## anatase titanium(IV) oxide (I41/amd), argon at an interstitial site (Ar(i))
DD-RSH-CAM results
remark: the guest may have taken a host atom's site
Ar–Ti nearest-neighbour bond length for charge +2: 2.41 Å